Simulation summary

When the H_i–N_i pair in AlN (charge +1, spin 1/2, about C1 symmetry, nucleus: Al with 4 N at 1.84 to 1.93 Å, 2.73 Å from the atom with the most spin) is calculated with DD-PBE0 on HSE06 geometries, the aluminum-27 nuclear quadrupole coupling eQV_zz/h is 15.0 MHz and the net unpaired spin inside the atomic Voronoi polyhedron is 0.020 electrons.